Calculated properties

| Formula | Space group | Case | Theory | Remark | Result |
|---|---|---|---|---|---|
| amorphous SiO₂ with a free OH density of 1.4 nm⁻² | - | etch step (*O)Si(OH)3 + H2O(g) + H2O(g) → *OH + H2O(g) + Si(OH)4(g) (H2O breaking the last Si-O back bond, with a second H2O as the proton's relay; once the site has reacted with 2 H2O), scission of the 1.64 Å bond at the Si with starting Si-O bonds of 1.62, 1.63, 1.63 and 1.64 Å, in-plane cell area 1.45 nm² | rev-vdW-DF2//r2SCAN+rVV10 | not checked against measurements; one patch of a glass that a learned potential made; one site of one small amorphous model; the surface is metastable, as it has a lower form | E(slab with both reactants co-adsorbed) − E(slab) − ΣE(isolated molecules) -2.18 eV; ΔE_rxn with reactants and products at infinite separation 0.85 eV; ΔE_rxn (separated reactants → separated products, best site found) 0.72 eV; reaction energy ΔEr (free reactants to adsorbed products, desorption excluded) -0.78 eV; energy required to desorb both gaseous products 1.62 eV |
| a-Si₃N₄ (NH₂ areal density = 4.3 nm⁻², NH areal density = 4.3 nm⁻²) | - | etch step (*N)3Si(NH2) + HF(g) + NH3(g) → (*N)3SiF + NH3(g) + NH3(g) (HF replacing NH2, with NH3 as the proton's relay), scission of the 1.73 Å bond at the Si with starting Si-N bonds of 1.73, 1.73, 1.79 and 1.79 Å, in-plane cell area 1.16 nm² | r2SCAN+rVV10 | not checked against measurements; its edge-sharing tetrahedra may be unusually reactive; one patch of a glass that a learned potential made; one site of one small amorphous model; the surface is metastable, as it has a lower form | ΔE_rxn with reactants and products at infinite separation -1.07 eV; reaction energy ΔEr (free reactants to adsorbed products, desorption excluded) -1.75 eV; energy required to desorb both gaseous products 0.68 eV |
| wurtzite AlN | P63mc | interstitial Cl, charge +1 | PBEsol (partly with r2SCAN force constants) + T-matrix | not checked against measurements; the defect's scattering is probably a little low; a charged defect's resonance can depend on the cell's size | ν_res, lowest resonant scattering frequency of phonons, sharp or broad, from phase shifts 3.9 THz |
| HZO (HfZrO₄) | Pc | Oᵢ-W_Hf, polar orthorhombic phase, Hf and Zr in alternate (001) planes, charge -1, spin 1/2, about C1 symmetry, nucleus: Hf with 7 O at 2.07 to 2.26 Å, 3.6 Å from the atom with the most spin | DD-PBE0 on HSE06 geometries | - | Voronoi spin population of the atom 0.005 electrons |
| HfO2 | Pca21 | N on O's site next to Sc on Hf's site, charge +1, spin 1/2, on the O site with 3 Hf at a mean 2.10 Å, about C1 symmetry, nucleus: N with 1 O at 1.39 Å, 1 Sc at 2.08 Å and 1 Hf at 2.19 Å, part of the defect and with the most spin | r2SCAN on HSE06 geometries | the electron may be partly the host's own | ¹⁴N nuclear quadrupole coupling constant -7.34 MHz; Voronoi spin population of the atom 0.764 electrons |
| the reaction IrO(CH2CHCH2)* → IrO* + CH2CHCH2* on Ir(100) | - | - | rev-vdW-DF2 | this method puts whole depositions too far uphill | reaction energy with each species adsorbed separately -1.02 eV |
| amorphous ternary oxide containing indium and zinc in a mole ratio of 1 to 2 | - | O atom (neighbours Zn at 1.92 Å (which has 4 O), Zn at 2.13 Å (5 O), In at 2.19 Å (6 O), In at 2.24 Å (5 O)), melt-quench model no. 4, without defects, 1 eV smearing, energy calibration from the experimental ZnO peak position | LAK with a full core hole on r2SCAN geometries | such values missed their lab check; a learned potential made the glass | photon energy at which the O K-edge absorption cross section first reaches 0.25 Mb 531.68 eV; O K-edge XAS centroid (528–548 eV) 538.41 eV; position of the 1st of 4 absorption peaks at the O K edge 534.4 eV; O K-edge photoabsorption peak location (no. 2 of 4) 538.7 eV; oxygen K-edge NEXAFS peak position (3rd peak out of 4) 541.1 eV; O K-edge XANES peak energy (peak 4 of 4) 547.3 eV |
| amorphous In-Ga-Zn oxide (In:Ga:Zn = 1:3:2) | - | Zn atom (bonded to 2 O and 1 H; to 3 O without the defect; 1.51 Å from the defect) at an O vacancy with one H 2.1 Å away (charge -1; as H on metal; the missing O was bonded to 1 In, 1 Ga and 1 Zn; the metals nearest to the vacant site are Zn at 1.5 Å, Ga at 1.6 Å, In at 2.4 Å, Ga at 3.1 Å and Zn at 3.3 Å) | HSE06 on r2SCAN geometries | such values missed their lab check; a learned potential made the glass; the structure isn't a minimum in HSE06; metals trap two of the electrons, and in HSE06 such forms are almost never as stable as charge +1; the sign means little, as η is near 1 | C_Q(⁶⁷Zn) -17.4 MHz |